NaSrI$_2$Br (space group P2$_1$/m) by r2SCAN+rVV10 -> nearest-neighbour bond length d(Sr–Br) 3.03 Å, nearest-neighbour bond length d(Na–I) 3.13 Å
Sc$_8$C$_5$ (space group C2/m) by r2SCAN -> nearest-neighbour bond length d(Sc–C) 2.18 Å